Simulation summary

Within r²SCAN+rVV10, a Cl atom (bonded to Nb; one of 2 alike) of intact adsorbed NbCl5 on (2×2)-O_hcp/Ru(0001) at θ_O = 0.25 (adsorption density 0.99 nm⁻²) is found to have a Cl-Nb bond distance of 2.33 Å and a height along the surface normal, measured from the adsorbate-free slab's topmost heavy atom of 3.7 Å.